Relaxed structures from a DFT study of the reaction O-InMe(dmp)* + H2O → O-In(OH)(dmp)* + CH4 (co-reactant's ligand exchange; following O-H* + InMe2(dmp) → O-InMe(dmp)* + CH4; the grafted In is bonded to two OH of the surface; dmp = 3-dimethylaminopropyl) on hydroxylated β-Ga2O3(010), with 5.8 terminal OH and 5.8 bridging OH per nm²

They can include metastable forms and reference structures, such as a clean host or a free molecule. Learned potentials proposed many of the starting structures, and made any amorphous part.

A slab (C6Ga48H48InNO89), relaxed in r2SCAN+rVV10 with the first 64 atoms held:
193
Lattice="11.595 0 0 -2.9132 11.8541 0 0 0 30" pbc="T T F"
H 0.086 2.013 6
H 5.876 2.017 6.003
H 3.481 5.823 6.08
H 9.279 5.826 6.08
H 0.776 6.104 6.14
H 6.575 6.106 6.142
H 3.143 9.469 6.338
H 8.938 9.467 6.337
O 2.661 6.245 6.366
O 8.458 6.245 6.366
O -0.102 5.953 6.536
O 5.697 5.956 6.538
O 2.764 10.25 6.752
O 8.56 10.249 6.75
O -0.211 1.915 6.909
O 5.583 1.913 6.912
H -0.789 7.461 7.334
H 5.008 7.463 7.335
H 4.661 0.448 7.402
H 10.461 0.448 7.402
H -1.98 11.414 7.382
H 3.818 11.414 7.382
H 4.384 3.201 7.571
H 10.173 3.206 7.567
Ga 0.117 4.928 8.009
Ga 5.914 4.929 8.009
Ga 2.827 6.977 7.999
Ga 8.624 6.977 8
O 1.466 0.061 8.066
O 7.262 0.062 8.067
O -1.32 7.886 8.054
O 4.476 7.888 8.054
O 1.3 11.826 8.138
O 7.098 11.827 8.137
O 1.547 3.789 8.156
O 7.344 3.789 8.156
O 4.306 3.982 8.152
O 10.102 3.982 8.155
O 1.374 8.075 8.206
O 7.172 8.075 8.206
Ga 1.709 9.922 8.244
Ga 7.506 9.922 8.244
Ga 1.116 1.959 8.26
Ga 6.912 1.959 8.261
Ga 2.921 4.041 9.534
Ga 8.717 4.042 9.535
Ga 4.236 1.048 9.644
Ga 10.034 1.049 9.644
O 2.686 2.036 9.598
O 8.483 2.036 9.598
O 0.06 5.902 9.586
O 5.857 5.903 9.587
O 2.857 5.961 9.554
O 8.654 5.961 9.554
Ga -0.03 7.827 9.558
Ga 5.768 7.827 9.558
O 0.17 9.834 9.603
O 5.967 9.835 9.604
Ga -1.381 10.825 9.586
Ga 4.416 10.825 9.586
O 2.834 9.941 9.747
O 8.632 9.941 9.747
O 0.026 1.931 9.768
O 5.823 1.93 9.769
O 9.951 3.978 11.048
O -1.293 7.88 11.041
O 4.511 7.873 11.035
O 1.545 3.848 11.138
O 7.34 3.844 11.138
O 4.147 3.98 11.059
Ga -0.029 4.839 11.067
Ga 5.759 4.835 11.071
Ga 2.899 7.003 11.073
Ga 8.702 6.999 11.075
O 1.33 8.009 11.134
O 7.134 8.009 11.137
O 4.276 0.049 11.189
O 10.071 0.05 11.187
Ga 1.334 1.874 11.215
Ga 7.118 1.87 11.22
Ga 1.542 9.988 11.229
Ga 7.351 9.992 11.21
O -1.404 11.82 11.154
O 4.401 11.822 11.152
Ga 8.784 4.046 12.554
Ga 2.993 4.051 12.592
O 0.028 5.91 12.565
O 5.859 5.885 12.577
O 2.809 5.967 12.593
O 8.614 5.956 12.599
Ga -0.119 7.84 12.568
Ga 5.688 7.807 12.55
O 0.094 9.797 12.642
O 5.896 9.802 12.642
Ga 4.348 1.043 12.741
Ga 10.152 1.067 12.723
O 0.168 1.933 12.739
O 5.954 1.931 12.747
O 2.78 2.056 12.659
O 8.572 2.07 12.674
O 2.714 9.935 12.734
O 8.512 9.943 12.74
Ga -1.461 10.802 12.702
Ga 4.32 10.805 12.697
O 10.078 4.004 14.018
O -1.412 7.848 14.032
O 4.415 7.83 13.981
O 4.256 4.027 14.063
Ga 0.072 4.905 14.077
Ga 5.843 4.909 14.12
Ga 2.814 6.983 14.132
Ga 8.598 6.968 14.136
O 7.048 7.95 14.15
O 10.082 0.026 14.242
Ga 1.421 1.907 14.232
Ga 7.198 1.894 14.244
O 1.615 3.918 14.169
O 7.409 3.905 14.206
O 1.228 7.925 14.158
Ga 7.238 9.947 14.215
O 4.385 11.839 14.236
O 4.299 0.007 14.276
O -1.443 11.833 14.253
Ga 1.577 9.925 14.352
Ga 8.955 3.995 15.501
Ga -0.274 7.861 15.524
Ga 5.477 7.876 15.521
O 2.798 2.14 15.573
Ga 3.134 4.031 15.616
O 0.097 5.933 15.64
O 5.929 5.993 15.634
O 0.061 9.702 15.617
O 5.877 9.716 15.614
O 0.026 1.989 15.674
O 5.864 1.956 15.707
O 8.575 2.141 15.676
O 2.878 5.944 15.673
O 8.663 5.895 15.679
O 2.845 9.713 15.685
O 8.561 9.856 15.719
Ga 4.315 10.717 15.728
Ga 4.24 1.047 15.781
Ga 10.027 1.004 15.792
Ga -1.393 10.782 15.769
H -0.227 2.846 16.076
H 5.666 2.81 16.17
H -0.502 5.522 16.3
H 5.466 5.484 16.343
H 3.429 6.479 16.34
H 9.189 6.404 16.363
H 8.022 10.235 16.444
O 4.642 4.023 16.81
O 10.298 4.043 16.87
H 3.682 8.347 16.934
H 7.363 0.846 16.99
O -1.331 7.522 17.03
O 4.332 7.625 16.97
H 1.519 2.978 17.179
H 1.018 4.458 17.173
O 10.26 0.033 17.309
O 1.804 3.902 17.278
O 4.424 11.768 17.265
H -1.769 8.307 17.372
O -1.351 11.537 17.424
O 4.145 0.378 17.478
H 6.475 11.628 17.645
H 0.683 0.016 17.659
H 3.209 0.129 17.655
H 4.397 3.949 17.736
H 9.993 3.834 17.757
H 2.041 9.361 18.062
H 6.484 2.403 18.691
In 2.774 11.695 18.951
H 3.396 8.998 19.131
C 2.466 9.561 19.052
H -0.224 10.256 19.382
H 2.197 0.605 19.538
C 6.388 1.779 19.584
H 1.008 8.215 19.933
H 7.363 1.721 20.069
C 1.477 9.181 20.151
H 5.687 2.264 20.266
C 0.348 10.195 20.313
C 2.687 0.683 20.507
H 3.101 1.687 20.617
N 0.848 11.553 20.595
H 1.995 9.049 21.107
H -0.346 9.88 21.111
H 1.933 0.528 21.293
H 2.358 10.98 21.948
C 1.485 11.631 21.907
H 4.727 0.8 22.088
H 0.791 11.335 22.709

A slab (C5Ga48H44InNO89), relaxed in r2SCAN+rVV10 with the first 64 atoms held:
188
Lattice="11.595 0 0 -2.9132 11.8541 0 0 0 30" pbc="T T F"
H 0.086 2.013 6
H 5.876 2.017 6.003
H 3.481 5.823 6.08
H 9.279 5.826 6.08
H 0.776 6.104 6.14
H 6.575 6.106 6.142
H 3.143 9.469 6.338
H 8.938 9.467 6.337
O 2.661 6.245 6.366
O 8.458 6.245 6.366
O -0.102 5.953 6.536
O 5.697 5.956 6.538
O 8.56 10.249 6.75
O 2.764 10.25 6.752
O -0.211 1.915 6.909
O 5.583 1.913 6.912
H -0.789 7.461 7.334
H 5.008 7.463 7.335
H 4.661 0.448 7.402
H 10.461 0.448 7.402
H -1.98 11.414 7.382
H 3.818 11.414 7.382
H 4.384 3.201 7.571
H 10.173 3.206 7.567
Ga 0.117 4.928 8.009
Ga 5.914 4.929 8.009
Ga 2.827 6.977 7.999
Ga 8.624 6.977 8
O 1.466 0.061 8.066
O 7.262 0.062 8.067
O -1.32 7.886 8.054
O 4.476 7.888 8.054
O 1.3 11.826 8.138
O 7.098 11.827 8.137
O 1.547 3.789 8.156
O 7.344 3.789 8.156
O 4.306 3.982 8.152
O 10.102 3.982 8.155
O 1.374 8.075 8.206
O 7.172 8.075 8.206
Ga 1.709 9.922 8.244
Ga 7.506 9.922 8.244
Ga 1.116 1.959 8.26
Ga 6.912 1.959 8.261
Ga 2.921 4.041 9.534
Ga 8.717 4.042 9.535
Ga 4.236 1.048 9.644
Ga 10.034 1.049 9.644
O 2.686 2.036 9.598
O 8.483 2.036 9.598
O 0.06 5.902 9.586
O 5.857 5.903 9.587
O 2.857 5.961 9.554
O 8.654 5.961 9.554
Ga -0.03 7.827 9.558
Ga 5.768 7.827 9.558
O 0.17 9.834 9.603
O 5.967 9.835 9.604
Ga -1.381 10.825 9.586
Ga 4.416 10.825 9.586
O 2.834 9.941 9.747
O 8.632 9.941 9.747
O 0.026 1.931 9.768
O 5.823 1.93 9.769
O 4.148 3.975 11.047
O 9.948 3.975 11.044
O -1.293 7.894 11.037
O 4.503 7.876 11.039
O 1.532 3.845 11.144
O 7.34 3.838 11.125
Ga -0.041 4.841 11.069
Ga 5.764 4.829 11.059
Ga 2.898 6.996 11.08
Ga 8.695 7.016 11.059
O 1.332 8.014 11.137
O 7.127 8.023 11.137
O 4.27 0.047 11.183
O 10.077 0.055 11.204
Ga 1.319 1.864 11.23
Ga 7.133 1.857 11.217
Ga 1.558 9.994 11.203
Ga 7.342 10.002 11.216
O -1.398 11.81 11.16
O 4.398 11.808 11.164
Ga 2.979 4.033 12.559
Ga 8.778 4.038 12.553
O 0.061 5.92 12.561
O 5.839 5.899 12.552
O 2.817 5.956 12.607
O 8.618 5.962 12.564
Ga -0.116 7.832 12.554
Ga 5.668 7.82 12.562
Ga 4.344 1.08 12.709
O 5.97 1.919 12.745
O 8.584 2.044 12.661
O 2.762 2.063 12.66
O 0.103 9.804 12.672
O 5.887 9.801 12.659
O 2.725 9.928 12.706
Ga -1.473 10.809 12.713
Ga 10.146 1.029 12.789
O 0.166 1.893 12.761
O 8.5 9.956 12.756
Ga 4.322 10.832 12.752
O 4.291 3.976 14.002
O 10.109 4.052 13.972
O 4.404 7.827 14.03
O -1.415 7.867 14.003
O 7.435 3.905 14.116
Ga 0.101 4.923 14.085
Ga 5.879 4.872 14.054
Ga 2.808 6.971 14.148
Ga 8.598 6.959 14.099
O 7.047 7.937 14.143
O 4.244 0.038 14.224
Ga 7.24 1.874 14.237
O 1.629 3.907 14.194
O 1.238 7.938 14.17
Ga 7.22 9.944 14.236
Ga 1.523 9.96 14.217
O 10.05 0.006 14.328
Ga 1.35 1.886 14.298
O -1.427 11.81 14.279
O 4.357 11.812 14.308
Ga 3.192 3.993 15.502
Ga 9.043 4.041 15.485
Ga -0.314 7.828 15.512
Ga 5.526 7.817 15.538
O -0.073 1.934 15.625
O 2.77 2.152 15.645
O 8.614 2.257 15.586
O 5.926 5.912 15.579
O 8.639 5.9 15.64
O 0.112 5.959 15.638
O 5.89 9.655 15.638
O 2.746 9.92 15.63
O 5.867 1.931 15.731
O 2.877 5.893 15.69
O 0.086 9.678 15.688
Ga 4.231 1.035 15.754
O 8.58 9.824 15.752
Ga -1.398 10.78 15.799
Ga 9.859 0.92 15.955
Ga 4.393 10.705 15.953
H 5.703 2.766 16.22
H -0.054 2.672 16.253
H -0.377 5.435 16.332
H 5.469 5.445 16.313
H 9.183 6.437 16.308
H 3.438 6.389 16.362
H 8.069 10.273 16.464
H 7.557 1.049 16.854
O 4.529 4.002 16.855
O 10.328 4.12 16.892
O -1.521 7.577 16.936
O 8.088 0.247 16.955
O 4.522 7.447 17.049
H 9.474 8.332 16.984
O 4.159 0.085 17.337
O 10.64 0.027 17.384
H 4.308 8.265 17.533
In 1.775 9.833 17.531
O -1.249 11.498 17.458
H 3.181 0.087 17.573
H 0.792 0.021 17.688
H 4.226 4.011 17.766
H 9.981 4.28 17.773
H 1.889 7.159 17.901
O 3.922 10 17.855
H 6.993 11.641 17.959
H 0.258 7.68 18.363
C 1.32 7.916 18.442
H 4.325 10.64 18.447
H -0.474 11.237 19.797
H 3.708 0.608 19.897
C 1.747 8.014 19.901
H 2.835 8.11 19.98
N 1.472 10.486 20.029
H 3.089 11.816 20.075
C 0.457 11.506 20.295
H -0.017 9.095 20.442
H 1.48 7.104 20.451
H 3.496 10.137 20.477
C 1.062 9.188 20.594
C 2.748 10.919 20.595
H 0.278 11.613 21.375
H 1.246 9.18 21.679
H 2.645 11.151 21.666

A slab (C5Ga48H44InNO89), relaxed in r2SCAN+rVV10 with the first 64 atoms held:
188
Lattice="11.595 0 0 -2.9132 11.8541 0 0 0 30" pbc="T T F"
H 0.086 2.013 6
H 5.876 2.017 6.003
H 3.481 5.823 6.08
H 9.279 5.826 6.08
H 0.776 6.104 6.14
H 6.575 6.106 6.142
H 3.143 9.469 6.338
H 8.938 9.467 6.337
O 2.661 6.245 6.366
O 8.458 6.245 6.366
O -0.102 5.953 6.536
O 5.697 5.956 6.538
O 8.56 10.249 6.75
O 2.764 10.25 6.752
O -0.211 1.915 6.909
O 5.583 1.913 6.912
H -0.789 7.461 7.334
H 5.008 7.463 7.335
H 4.661 0.448 7.402
H 10.461 0.448 7.402
H -1.98 11.414 7.382
H 3.818 11.414 7.382
H 4.384 3.201 7.571
H 10.173 3.206 7.567
Ga 0.117 4.928 8.009
Ga 5.914 4.929 8.009
Ga 2.827 6.977 7.999
Ga 8.624 6.977 8
O 1.466 0.061 8.066
O 7.262 0.062 8.067
O -1.32 7.886 8.054
O 4.476 7.888 8.054
O 1.3 11.826 8.138
O 7.098 11.827 8.137
O 1.547 3.789 8.156
O 7.344 3.789 8.156
O 4.306 3.982 8.152
O 10.102 3.982 8.155
O 1.374 8.075 8.206
O 7.172 8.075 8.206
Ga 1.709 9.922 8.244
Ga 7.506 9.922 8.244
Ga 1.116 1.959 8.26
Ga 6.912 1.959 8.261
Ga 2.921 4.041 9.534
Ga 8.717 4.042 9.535
Ga 4.236 1.048 9.644
Ga 10.034 1.049 9.644
O 2.686 2.036 9.598
O 8.483 2.036 9.598
O 0.06 5.902 9.586
O 5.857 5.903 9.587
O 2.857 5.961 9.554
O 8.654 5.961 9.554
Ga -0.03 7.827 9.558
Ga 5.768 7.827 9.558
O 0.17 9.834 9.603
O 5.967 9.835 9.604
Ga -1.381 10.825 9.586
Ga 4.416 10.825 9.586
O 2.834 9.941 9.747
O 8.632 9.941 9.747
O 0.026 1.931 9.768
O 5.823 1.93 9.769
O 9.953 3.982 11.044
O -1.291 7.884 11.039
O 4.506 7.876 11.044
O 7.338 3.846 11.128
O 1.542 3.852 11.144
O 4.15 3.983 11.05
Ga -0.033 4.847 11.078
Ga 5.764 4.84 11.072
Ga 2.897 7.002 11.072
Ga 8.698 7.007 11.066
O 1.329 8.012 11.138
O 7.129 8.012 11.139
O 4.395 11.819 11.146
O 4.275 0.048 11.188
O 10.076 0.046 11.188
Ga 1.324 1.872 11.224
Ga 7.126 1.87 11.221
Ga 1.546 9.99 11.219
Ga 7.349 9.99 11.214
O -1.401 11.816 11.157
O 8.58 2.059 12.644
Ga 2.992 4.048 12.57
Ga 8.785 4.037 12.555
O 0.055 5.914 12.581
O 5.846 5.897 12.578
O 2.816 5.967 12.599
O 8.612 5.955 12.575
Ga -0.124 7.836 12.567
Ga 5.672 7.81 12.569
O 5.892 9.789 12.642
Ga 4.346 1.06 12.729
Ga 10.155 1.061 12.733
O 2.773 2.064 12.665
O 0.096 9.805 12.662
O 2.714 9.922 12.733
Ga -1.474 10.807 12.708
Ga 4.321 10.801 12.687
O 0.178 1.92 12.752
O 5.957 1.931 12.753
O 8.503 9.942 12.752
O 4.293 3.993 14.012
O 10.1 4.022 13.993
O 4.393 7.84 14.036
O -1.433 7.864 14.003
O 7.428 3.892 14.145
Ga 0.088 4.913 14.108
Ga 5.88 4.883 14.1
Ga 8.589 6.947 14.114
Ga 2.789 6.994 14.126
Ga 7.207 1.886 14.246
O 1.637 3.916 14.206
O 7.039 7.938 14.17
O 1.219 7.954 14.173
Ga 7.221 9.954 14.229
O 4.389 11.827 14.206
O 4.264 0.024 14.251
O 10.083 0.026 14.255
Ga 1.429 1.901 14.266
Ga 1.517 9.95 14.287
O -1.429 11.827 14.262
Ga 3.211 4.009 15.539
Ga 8.999 3.999 15.494
Ga 5.504 7.845 15.542
Ga -0.353 7.85 15.533
O 2.846 2.156 15.627
O 8.608 2.177 15.589
O 5.877 5.924 15.633
O 8.613 5.865 15.639
O 0.069 5.975 15.648
O 5.841 9.698 15.595
O 0.041 1.964 15.651
O 2.826 5.921 15.653
O 0.039 9.691 15.667
O 2.75 9.892 15.726
Ga 4.275 1.011 15.804
Ga 10.009 1.027 15.809
O 5.923 1.89 15.814
O 8.524 9.884 15.761
Ga -1.425 10.801 15.791
Ga 4.351 10.784 15.759
H -0.035 2.758 16.212
H 5.344 5.404 16.304
H 9.131 6.419 16.317
H -0.396 5.463 16.357
H 3.326 6.4 16.355
H 6.5 1.39 16.476
H 7.991 10.346 16.456
O 10.319 4.058 16.86
O -1.617 7.597 16.904
H 9.382 8.356 16.948
O 4.33 4.295 17.004
O 7.44 0.17 17.099
O 4.486 7.662 17.102
H 4.848 3.512 17.222
O 10.286 0.013 17.287
O 4.13 0.045 17.371
O -1.357 11.578 17.421
H 3.167 0.084 17.612
H 0.707 0.122 17.657
H 4.883 7.046 17.727
In 1.834 9.806 17.727
H 6.49 11.717 17.662
H 10.017 3.974 17.768
H 4.255 11.435 17.865
H 1.87 7.105 17.965
H 0.18 7.588 18.23
H 4.226 9.279 18.203
C 1.218 7.842 18.437
O 3.75 10.058 18.532
H -0.93 11.008 19.702
C 1.446 7.914 19.945
H 3.156 0.454 19.951
N 1.03 10.372 20.11
H 2.507 8.065 20.169
H -0.426 8.892 20.276
C -0.07 11.32 20.29
H 1.155 6.975 20.429
H 2.521 11.801 20.462
C 0.619 9.032 20.571
H 3.014 10.15 20.786
C 2.188 10.849 20.875
H -0.356 11.391 21.35
H 0.661 8.993 21.67
H 1.915 10.989 21.931

A slab (C5Ga48H44InNO89), relaxed in r2SCAN+rVV10 with the first 64 atoms held:
188
Lattice="11.595 0 0 -2.9132 11.8541 0 0 0 30" pbc="T T F"
H 0.086 2.013 6
H 5.876 2.017 6.003
H 3.481 5.823 6.08
H 9.279 5.826 6.08
H 0.776 6.104 6.14
H 6.575 6.106 6.142
H 3.143 9.469 6.338
H 8.938 9.467 6.337
O 2.661 6.245 6.366
O 8.458 6.245 6.366
O -0.102 5.953 6.536
O 5.697 5.956 6.538
O 8.56 10.249 6.75
O 2.764 10.25 6.752
O -0.211 1.915 6.909
O 5.583 1.913 6.912
H -0.789 7.461 7.334
H 5.008 7.463 7.335
H 4.661 0.448 7.402
H 10.461 0.448 7.402
H -1.98 11.414 7.382
H 3.818 11.414 7.382
H 4.384 3.201 7.571
H 10.173 3.206 7.567
Ga 0.117 4.928 8.009
Ga 5.914 4.929 8.009
Ga 2.827 6.977 7.999
Ga 8.624 6.977 8
O 1.466 0.061 8.066
O 7.262 0.062 8.067
O -1.32 7.886 8.054
O 4.476 7.888 8.054
O 1.3 11.826 8.138
O 7.098 11.827 8.137
O 1.547 3.789 8.156
O 7.344 3.789 8.156
O 4.306 3.982 8.152
O 10.102 3.982 8.155
O 1.374 8.075 8.206
O 7.172 8.075 8.206
Ga 1.709 9.922 8.244
Ga 7.506 9.922 8.244
Ga 1.116 1.959 8.26
Ga 6.912 1.959 8.261
Ga 2.921 4.041 9.534
Ga 8.717 4.042 9.535
Ga 4.236 1.048 9.644
Ga 10.034 1.049 9.644
O 2.686 2.036 9.598
O 8.483 2.036 9.598
O 0.06 5.902 9.586
O 5.857 5.903 9.587
O 2.857 5.961 9.554
O 8.654 5.961 9.554
Ga -0.03 7.827 9.558
Ga 5.768 7.827 9.558
O 0.17 9.834 9.603
O 5.967 9.835 9.604
Ga -1.381 10.825 9.586
Ga 4.416 10.825 9.586
O 2.834 9.941 9.747
O 8.632 9.941 9.747
O 0.026 1.931 9.768
O 5.823 1.93 9.769
O 9.954 3.981 11.044
O -1.291 7.89 11.037
O 4.507 7.873 11.044
O 7.339 3.845 11.125
O 1.541 3.852 11.145
O 4.147 3.986 11.057
Ga -0.033 4.849 11.079
Ga 5.764 4.841 11.074
Ga 2.897 7 11.074
Ga 8.7 7.009 11.063
O 1.331 8.016 11.141
O 7.129 8.01 11.139
O 4.395 11.817 11.147
O 4.273 0.048 11.188
O 10.076 0.044 11.186
Ga 1.326 1.874 11.222
Ga 7.127 1.869 11.216
Ga 1.546 9.992 11.218
Ga 7.348 9.987 11.213
O -1.402 11.816 11.158
O 8.582 2.054 12.641
Ga 8.784 4.04 12.552
Ga 2.989 4.051 12.58
O 0.049 5.921 12.58
O 5.845 5.886 12.588
O 2.81 5.969 12.603
O 8.615 5.957 12.571
Ga -0.124 7.842 12.564
Ga 5.671 7.803 12.572
O 5.894 9.788 12.64
Ga 4.346 1.06 12.729
Ga 10.157 1.056 12.731
O 5.958 1.93 12.743
O 2.773 2.066 12.663
O 0.095 9.812 12.669
O 2.709 9.933 12.738
Ga -1.479 10.81 12.71
Ga 4.324 10.795 12.685
O 0.179 1.916 12.752
O 8.501 9.942 12.752
O 4.281 3.99 14.038
O 10.1 4.017 13.991
O 4.388 7.849 14.02
O -1.441 7.874 13.996
O 7.436 3.89 14.134
Ga 0.082 4.917 14.104
Ga 5.874 4.866 14.11
Ga 8.58 6.949 14.109
Ga 2.787 6.997 14.132
Ga 7.219 1.88 14.225
O 1.63 3.926 14.201
O 7.032 7.94 14.17
O 1.215 7.968 14.178
Ga 7.216 9.945 14.229
O 4.398 11.817 14.208
O 4.261 0.042 14.263
O 10.085 0.021 14.255
Ga 1.43 1.905 14.262
Ga 1.513 9.969 14.284
O -1.431 11.824 14.268
Ga 8.989 3.995 15.486
Ga -0.362 7.849 15.518
O 2.82 2.166 15.614
O 8.608 2.168 15.589
Ga 3.19 4.032 15.558
O 5.876 5.92 15.625
O 8.611 5.862 15.629
O 0.06 5.976 15.649
Ga 5.477 7.838 15.555
O 5.839 9.694 15.605
O 5.935 1.917 15.745
O 0.043 1.967 15.653
O 2.816 5.953 15.67
O 0.045 9.694 15.693
O 2.738 9.919 15.745
Ga 10.018 1.029 15.801
Ga 4.281 1.08 15.796
O 8.526 9.884 15.763
Ga -1.426 10.808 15.799
Ga 4.358 10.787 15.762
H -0.038 2.762 16.21
H 5.396 5.441 16.345
H -0.422 5.465 16.349
H 9.121 6.414 16.31
H 3.36 6.462 16.345
H 6.486 1.512 16.465
H 7.988 10.339 16.457
O 10.307 4.06 16.86
O -1.627 7.606 16.89
H 9.359 8.358 16.906
O 4.303 4.145 17.039
O 4.45 7.513 17.048
O 7.431 0.152 17.127
O 10.276 0.017 17.288
O 4.121 0.089 17.352
O -1.365 11.561 17.446
H 4.215 8.33 17.54
H 3.159 0.142 17.592
H 6.471 11.711 17.635
H 0.692 0.102 17.669
In 1.757 9.854 17.673
H 9.987 3.988 17.762
H 3.919 4.648 17.764
H 4.259 11.442 17.889
H 1.657 7.199 18.125
H 0.001 7.801 18.322
O 3.776 9.845 18.362
C 1.046 7.998 18.555
H 3.903 9.611 19.283
H -0.664 11.513 19.668
H 3.605 0.768 19.917
C 1.238 8.108 20.063
N 1.157 10.594 20.155
H 2.302 8.119 20.323
H -0.495 9.342 20.287
C 0.217 11.709 20.276
H 2.906 11.718 20.449
H 0.817 7.233 20.573
C 0.543 9.343 20.629
C 2.353 10.914 20.933
H 3.001 10.043 21.016
H 2.826 0.003 21.323
H 0.529 9.325 21.73
H 2.083 11.227 21.953

A slab (C5Ga48H44InNO89), relaxed in r2SCAN+rVV10 with the first 64 atoms held:
188
Lattice="11.595 0 0 -2.9132 11.8541 0 0 0 30" pbc="T T F"
H 0.086 2.013 6
H 5.876 2.017 6.003
H 3.481 5.823 6.08
H 9.279 5.826 6.08
H 0.776 6.104 6.14
H 6.575 6.106 6.142
H 3.143 9.469 6.338
H 8.938 9.467 6.337
O 2.661 6.245 6.366
O 8.458 6.245 6.366
O -0.102 5.953 6.536
O 5.697 5.956 6.538
O 8.56 10.249 6.75
O 2.764 10.25 6.752
O -0.211 1.915 6.909
O 5.583 1.913 6.912
H -0.789 7.461 7.334
H 5.008 7.463 7.335
H 4.661 0.448 7.402
H 10.461 0.448 7.402
H -1.98 11.414 7.382
H 3.818 11.414 7.382
H 4.384 3.201 7.571
H 10.173 3.206 7.567
Ga 0.117 4.928 8.009
Ga 5.914 4.929 8.009
Ga 2.827 6.977 7.999
Ga 8.624 6.977 8
O 1.466 0.061 8.066
O 7.262 0.062 8.067
O -1.32 7.886 8.054
O 4.476 7.888 8.054
O 1.3 11.826 8.138
O 7.098 11.827 8.137
O 1.547 3.789 8.156
O 7.344 3.789 8.156
O 4.306 3.982 8.152
O 10.102 3.982 8.155
O 1.374 8.075 8.206
O 7.172 8.075 8.206
Ga 1.709 9.922 8.244
Ga 7.506 9.922 8.244
Ga 1.116 1.959 8.26
Ga 6.912 1.959 8.261
Ga 2.921 4.041 9.534
Ga 8.717 4.042 9.535
Ga 4.236 1.048 9.644
Ga 10.034 1.049 9.644
O 2.686 2.036 9.598
O 8.483 2.036 9.598
O 0.06 5.902 9.586
O 5.857 5.903 9.587
O 2.857 5.961 9.554
O 8.654 5.961 9.554
Ga -0.03 7.827 9.558
Ga 5.768 7.827 9.558
O 0.17 9.834 9.603
O 5.967 9.835 9.604
Ga -1.381 10.825 9.586
Ga 4.416 10.825 9.586
O 2.834 9.941 9.747
O 8.632 9.941 9.747
O 0.026 1.931 9.768
O 5.823 1.93 9.769
O 9.954 3.981 11.044
O -1.291 7.89 11.036
O 4.507 7.873 11.043
O 7.339 3.846 11.125
O 1.541 3.853 11.145
O 4.147 3.986 11.057
Ga -0.033 4.848 11.079
Ga 5.764 4.841 11.074
Ga 2.898 7 11.074
Ga 8.7 7.009 11.063
O 1.331 8.015 11.141
O 7.129 8.009 11.139
O 4.395 11.817 11.146
O 4.274 0.048 11.188
O 10.076 0.044 11.186
Ga 1.326 1.874 11.223
Ga 7.126 1.87 11.216
Ga 1.546 9.993 11.219
Ga 7.348 9.987 11.213
O -1.402 11.816 11.157
O 8.581 2.055 12.641
Ga 8.784 4.04 12.552
Ga 2.991 4.051 12.581
O 0.049 5.92 12.58
O 5.844 5.886 12.587
O 2.81 5.969 12.602
O 8.615 5.957 12.571
Ga -0.124 7.841 12.564
Ga 5.671 7.803 12.572
O 5.894 9.788 12.639
Ga 4.345 1.06 12.73
Ga 10.157 1.057 12.731
O 5.957 1.931 12.743
O 2.773 2.066 12.663
O 0.096 9.812 12.668
O 2.71 9.932 12.738
Ga -1.479 10.809 12.708
Ga 4.324 10.796 12.685
O 0.179 1.917 12.752
O 8.501 9.942 12.751
O 4.281 3.989 14.039
O 10.099 4.018 13.992
O 4.389 7.85 14.02
O -1.441 7.874 13.995
O 7.435 3.89 14.134
Ga 0.082 4.917 14.104
Ga 5.874 4.866 14.11
Ga 2.787 6.999 14.131
Ga 8.581 6.95 14.109
Ga 7.218 1.881 14.226
O 1.631 3.926 14.203
O 7.033 7.94 14.169
O 1.215 7.968 14.178
Ga 7.217 9.947 14.229
O 4.399 11.819 14.206
O 4.261 0.041 14.263
O 10.086 0.022 14.254
Ga 1.432 1.904 14.261
Ga 1.514 9.969 14.284
O -1.431 11.824 14.265
Ga 8.99 3.995 15.488
Ga -0.362 7.85 15.519
O 2.821 2.164 15.614
O 8.607 2.169 15.589
Ga 3.19 4.03 15.559
O 5.875 5.921 15.624
O 8.609 5.861 15.627
O 0.059 5.976 15.648
Ga 5.479 7.841 15.554
O 5.84 9.696 15.603
O 5.933 1.914 15.748
O 0.043 1.967 15.65
O 2.818 5.953 15.668
O 0.045 9.694 15.692
O 2.741 9.918 15.742
Ga 10.017 1.03 15.802
Ga 4.28 1.075 15.801
O 8.527 9.884 15.761
Ga -1.425 10.808 15.797
Ga 4.359 10.789 15.761
H -0.028 2.757 16.216
H 5.397 5.444 16.346
H -0.422 5.464 16.347
H 9.117 6.414 16.31
H 3.36 6.461 16.343
H 6.487 1.51 16.466
H 7.988 10.338 16.455
O 10.306 4.064 16.862
O -1.63 7.608 16.889
H 9.358 8.361 16.907
O 4.295 4.145 17.044
O 7.434 0.152 17.127
O 4.456 7.518 17.05
O 10.278 0.019 17.287
O 4.124 0.079 17.356
O -1.368 11.564 17.442
H 4.226 8.334 17.545
H 3.163 0.136 17.598
H 6.473 11.715 17.637
H 0.687 0.101 17.665
In 1.759 9.84 17.67
H 9.986 4.013 17.766
H 3.91 4.652 17.764
H 4.258 11.441 17.888
H 1.744 7.181 18.088
H 0.058 7.711 18.244
O 3.773 9.855 18.371
C 1.087 7.947 18.508
H 3.893 9.625 19.294
H -0.707 11.447 19.649
H 3.552 0.702 19.95
C 1.225 8.042 20.023
N 1.112 10.525 20.147
H -0.53 9.253 20.202
H 2.279 8.066 20.32
C 0.162 11.632 20.277
H 0.802 7.153 20.506
H 2.845 11.656 20.507
C 0.495 9.26 20.581
H 2.944 9.966 21.032
C 2.29 10.834 20.958
H -0.16 11.752 21.323
H 0.442 9.228 21.681
H 1.995 11.117 21.98
